Simulation summary

PBEsol predicts that Si: silicon with 2 Si and 1 Sn added, structure f75da2 has a ΔE vs. initial structure of -0.17 eV.